We ran HSE06 hybrid DFT on TaTiCoRu5 (Pm) and found that its mean density of states in a window of roughly ±0.4 eV centred on EF is 0.761 states/eV per atom.